Computed values

We ran GGA-PBEsol on LiLa2NbO6 in No. 14 (+1.5% [001]/[010] shear strain) and found that its energy relative to the unstrained cell is 0.583 meV/atom and its shear stress is 0.984 GPa.